With DFT-r2SCAN, we obtain for interstitial C at the (211) twin boundary in C11b WSi2 (most stable interstitial site, one solute atom per 0.85 nm²) (remark: not checked against measurements) an E_seg relative to a bulk WSi₂ interstitial site (negative = bound) of -2.89 eV.
With DFT-HSE06, we obtain for an O atom occupying a N lattice site paired with a missing N atom in w-AlN (most favourable atomic arrangement for each defect charge) (remark: it may have changed its form; not checked against measurements) a ΔE_form (+2% biaxial strain, (001) plane, q = 0) of -155 meV.
Calculations on the aqueous-phase complex formation equilibrium [Fe(H₂O)₆]³⁺ + C₃H₆NO₂⁻ ⇄ [Fe(C₃H₇NO₂)(OH)(H₂O)₄]²⁺ + H₂O (ligand, in any protonation state: L-alaninate) with ωB97M-V/C-PCM//B3LYP-D4 with no outer waters (remark: the same calculation in ωB97M-V/SMD missed its lab check) yield a binding constant expressed as log10 K at 25 °C of 36.0.
With PBEsol in Quantum ESPRESSO on r²SCAN+rVV10 geometries, we obtain for a shorted capacitor of wurtzite AlN (0001) between Ti-ended TiB2(0001) electrodes (8 cation planes thick, AlB2-type TiB2 strained to fit the film, abrupt single-domain model) (remark: the same calculation in HSE06 missed its lab check) an n-type SBH (polarization away from the interface) of 0.35 eV, an n-type SBH (polarization into the interface) of 2.23 eV, a hole injection barrier at the electrode from which the polarization points away of 3.91 eV and a φBp at the interface where P points from the film into the electrode of 2.02 eV.
With DFT-r2SCAN, we obtain for an O atom (bonded to 4 Zn at 1.92 to 2.15 Å) in a-In-Zn-O (cation ratio In:Zn = 1:3) (defect-free, melt-quenched sample 3) (remark: such values missed their lab check; a learned potential made the glass) an oxygen-17 quadrupolar coupling C_Q of 3.26 MHz and an EFG tensor asymmetry of 0.28.
With ωB97M-V//ωB97X-D3(BJ), we obtain for the gas-phase dissociative electron attachment e⁻ + SiEt2 → SiEt + C2H5⁻ (remark: not checked against measurements) a thermodynamic threshold (T = 0 K) of 3.28 eV.
With DFT-HSE06, we obtain for PtPb₂ (I4/mcm, no. 140) (after r2SCAN structural relaxation) a mean Fermi velocity vF of 9.19 ×10⁵ m/s.
With DFT (LDA), we obtain for antipolar orthorhombic (Pbca) HfO₂ co-doped with 6.25 cat.% Gd and 6.25 cat.% Nb (relaxed lattice parameters and positions (zero stress), one Hf₂₈Gd₂Nb₂O₆₄ SQS, no configurational averaging) (remark: not checked against measurements) an energy above the polar orthorhombic phase (Pca2_1) of -17.3 meV per formula unit.
With r²SCAN + Boltzmann transport with a constant mean free path, we obtain for LuPb₃ (Pm3̄m, no. 221) (after r2SCAN structural relaxation) (remark: this method missed its lab check) a nH(295 K) from the magnitude of the mean Hall coefficient of 2.55 ×10²² cm⁻³ and a μH/λ at 295 K (mean free path λ in nm) of 2.46 cm²/Vs.
Calculations on the gas-phase dissociative ionization e⁻ + GeCl2(C2H4) → GeCl(C2H4)⁺ + Cl + 2 e⁻ with ωB97M-V//ωB97X-D3(BJ) (remark: not checked against measurements) yield a thermodynamic threshold (T = 0 K) of 10.68 eV.
Calculations on an inhibitor layer of butanethiol (bound by BuSH + OH* → C4H9S* + H2O) on hydroxylated hexagonal La₂O₃(0001) (10.0 OH/nm²) (lateral cell area: 1.20 nm²) with HSE06-D3(BJ)//r²SCAN+rVV10 (remark: r2SCAN+rVV10 missed its lab check on layers' densities and losses; the slab has a lower form) yield a reaction energy per additional molecule on increasing the coverage from 0 to 0.8 nm⁻² of -0.83 eV, a reaction energy per additional molecule on increasing the coverage from 0.8 to 1.7 nm⁻² of -0.58 eV, a reaction energy per additional molecule on increasing the coverage from 1.7 to 2.5 nm⁻² of -0.50 eV, a reaction energy per additional molecule on increasing the coverage from 2.5 to 3.3 nm⁻² of -0.48 eV, a reaction energy per additional molecule on increasing the coverage from 3.3 to 4.2 nm⁻² of -0.26 eV and a reaction energy per additional molecule on increasing the coverage from 4.2 to 5 nm⁻² of -0.12 eV.
Calculations on the aqueous cleavage of the Ge-Ge bond of GeH2(GeH3)-GeH3 (a cluster model of germanium) by two HF (3 further explicit waters, etchant at 1 mol/L, its parts already together, direct path with no adduct) with ωB97M-V/SMD//B3LYP-D4 (remark: this method missed its lab check; the change with temperature is unreliable; ωB97M-V's barriers for Ge and SiGe are far above those from measured etch rates) yield a Gibbs free energy barrier at 80 °C (largest rise from the reactants or any preceding minimum) of 172.9 kJ/mol and a base-10 logarithm of the per-bond Eyring rate in s⁻¹ at 80 °C and a pre-associated etchant concentration of 1 mol L⁻¹ of -12.7.
With DFT-r2SCAN, we obtain for O on C's site in 4H-SiC (P63mc) (on the hexagonal site of C, net spin 0 μB at charge +2 and 1 μB at charge +1) (remark: such values missed their lab check) a relaxation energy in charge state +2, from the equilibrium geometry of charge state +1 of 0.66 eV, a Huang-Rhys parameter for charge state +2, from the relaxed geometry of charge state +1 of 16, an effective phonon frequency ħΩ for charge state +2 in the +2/+1 configuration coordinate diagram of 37 meV, a relaxation energy in charge state +1, from the equilibrium geometry of charge state +2 of 0.39 eV, a Huang-Rhys parameter for charge state +1, from the relaxed geometry of charge state +2 of 8.5 and an effective phonon frequency ħΩ for charge state +1 in the +2/+1 configuration coordinate diagram of 39 meV.
With ωB97M-V//PBE0-D3(BJ), we obtain for the gas-phase reaction AgCl(N2) → AgCl + N2 (remark: not checked against measurements) a bond dissociation enthalpy (BDE) at 298 K of 41.1 kJ/mol, a ΔG (298 K, 1 bar) of 3 kJ/mol, a ΔG (500 K, 1 bar) of -24 kJ/mol and a ΔG (700 K, 1 bar) of -51 kJ/mol.
Calculations on an O atom (bonded to 3 Ga at 1.81 to 1.94 Å) in amorphous In-Ga-Zn oxide (In:Ga:Zn = 1:4:1) (defect-free, quenched sample 2) with DFT-r2SCAN (remark: such values missed their lab check; a learned potential made the glass) yield an oxygen-17 quadrupolar coupling C_Q of 3.64 MHz and an EFG tensor asymmetry of 0.38.
With harmonic transition-state theory on rev-vdW-DF2, we obtain for the reaction SiH2CH3* → CH3* + SiH2* on Ru/Si-terminated CsCl-type RuSi(110) (remark: this method missed its lab check on barriers) a 200 °C forward rate constant, log10(k/s⁻¹) of -0.6, a 300 °C forward rate constant, log10(k/s⁻¹) of 1.7, a 400 °C forward rate constant, log10(k/s⁻¹) of 3.3 and a log10 of the reverse rate coefficient in s⁻¹ per surface site at 300 °C, for unit coverages of the reacting species of 9.3.
Calculations on the reaction In* + 3 F* + H2(g) → In vacancy + InHF2(g) + HF(g) at a top In atom (originally bonded to 3 O and 3 F) on bixbyite-structure In₂O₃(111) fluorinated to 3.4 F per nm² (lateral cell area of 1.78 nm²) with ωB97M-V//r²SCAN+rVV10 (remark: r2SCAN+rVV10 missed its lab check on which materials etch) yield an overall energy of reaction per atom etched of 6.65 eV.
Calculations on an isolated system of one neutral neon atom and one neutral nickel atom (lowest potential curve found, separated-atom asymptote set to zero) with scalar-relativistic PBE0 (remark: not checked against measurements) yield an interaction potential at an internuclear distance of 0.15 Å of 9540.1 eV, an interaction potential at an internuclear distance of 0.2 Å of 5415.9 eV, an interaction potential at an internuclear distance of 0.25 Å of 3401.5 eV, an interaction potential at an internuclear distance of 0.3 Å of 2299.0 eV, an interaction potential at an internuclear distance of 0.35 Å of 1552.3 eV and an interaction potential at an internuclear distance of 0.4 Å of 1061.9 eV.
Calculations on the band of the Si-H stretch of SiH3 bonded to Ge (one mode per cell) at the reacting site before the step SiH3* → SiH* + H2(g) (at two bonded surface atoms (Ge-SiH3 and Ge-H)) on otherwise H-terminated Si(110) (lateral cell size 1.3 nm²) with DFT-PBEsol yield an ω_harm of 2168 cm-1.
With ωB97X-D3(BJ), we obtain for gaseous Ru(EtCp)Et (name: ethyl(ethylcyclopentadienyl)ruthenium) a Hirshfeld charge q(Ru) of 0.29 e, a Hirshfeld group charge of the ethyl-substituted Cp ligand of -0.14 e and a Hirshfeld (stockholder) charge of the coordinated ethyl group of -0.15 e.
Calculations on a C atom (bonded to 3 F and C; one of 2 alike) of intact adsorbed hexafluoroacetylacetone (enol) on bare (110) face of RuAl (adsorbate coverage of 1.00 per nm²) with r²SCAN ΔSCF on r²SCAN+rVV10 geometries (remark: not checked against measurements) yield a core-level C 1s binding-energy shift (relative to C bonded to 3 F and C in gaseous Hhfac, 1.32, 1.34, 1.35 and 1.54 Å from its heavy neighbours, after adding the adsorbate-free surface's work function) of -2.47 eV, an initial-state part of the C 1s shift (relative to C bonded to 3 F and C in gaseous Hhfac, 1.32, 1.34, 1.35 and 1.54 Å from its heavy neighbours, after adding the adsorbate-free surface's work function) of -0.27 eV and a final-state (screening) part of the C 1s shift (relative to C bonded to 3 F and C in gaseous Hhfac, 1.32, 1.34, 1.35 and 1.54 Å from its heavy neighbours, after adding the adsorbate-free surface's work function) of -2.20 eV.
With LAK ΔSCF on r²SCAN geometries, we obtain for an O atom (neighbours Ga at 1.87 Å (which has 4 O), Ga at 1.87 Å (4 O), In at 2.11 Å (5 O); 2.53 Å from the defect) at an O vacancy holding one H (charge +1; as H on metal; the missing O was bonded to 3 In and 1 Ga; nearest metals In at 2.1 Å, In at 2.2 Å, Ga at 2.3 Å, In at 2.3 Å and Ga at 3.3 Å) in amorphous-phase InGaZnO₄ (remark: not checked against measurements; a learned potential made the glass; without the cell's charged background, about 0.2 eV higher per unit of positive charge) an EB(O 1s) − ⟨EB(O 1s, defect-free film)⟩ of 0.93 eV.
With r²SCAN+rVV10, we obtain for one CH4 molecule in porous methylated silica glass (SiCOH) containing two CH3 groups per three Si (modeled by Si₂₇C₁₈O₄₅H₅₄) (one amorphous cell, at the diffusion path's bottleneck, nearest atom 2.66 Å from its center in the gas-free matrix, minimum penetrant–matrix distance H–H 2.25 Å) (remark: not checked against measurements; the glass is a bond-switching model; one of the path's saddles is unconfirmed, so the barrier may be too low) an Ea for permeation (highest transition state on the easiest route through the glass vs. the free gas) of -0.14 eV, an activation energy for diffusion, from the most stable site to the top of the easiest path through the glass of 0.13 eV and a ZPE correction to the permeation barrier of 0.03 eV.
Calculations on an Au atom occupying a Mg lattice site in MgO (Fm3̄m, no. 225) (charge state +1, 2 unpaired electrons, free-carrier scattering neglected, defect concentration 1 × 10²⁰ cm⁻³) with HSE06 (partly with r²SCAN force constants) + T-matrix and Boltzmann transport (remark: the same calculation in r2SCAN missed its lab check on dopants that give free carriers; the defect's scattering is probably a little low; leaves out scattering by the defect's spin or reorientation) yield a lattice thermal conductivity at 300 K with a boundary scattering length of 20 nm of 16.6 W m⁻¹ K⁻¹, a lattice thermal conductivity at 300 K with a boundary scattering length of 100 nm of 24.8 W m⁻¹ K⁻¹ and a lattice thermal conductivity at 300 K with a boundary scattering length of 1000 nm of 31.1 W m⁻¹ K⁻¹.